With DFT-LDA, we obtain for B2CS in R3m, #160 a hole effective mass (harmonic mean over directions) of 0.414 m0.